Computed values

Crystal, Symmetry, Method, Theoretical energy difference ΔE (absorption onset minus band gap) [eV], Threshold energy for direct absorption of 10 per micrometer [eV], α_direct at λ = 589 nm [per μm], η_max of an ideal 0.5 μm thick solar cell (direct transitions only) [%]
PbAc2NiO6, C2/m, r2SCAN+U shifted to the HSE06 gap, 1.04, 3.63, 0.00, 3.2
CsNaMg2Bi2, P4mm, r2SCAN shifted to the HSE06 gap with spin–orbit coupling, 0.28, 1.55, 17, 0.3
TlIn2Br3, P2_1/m, r2SCAN+rVV10 shifted to the HSE06 gap, 0.20, 2.76, 0.00, 14.8
ZnIBr2, P1, r2SCAN+rVV10 shifted to the HSE06 gap, 0.35, 3.71, 0.00, 2.9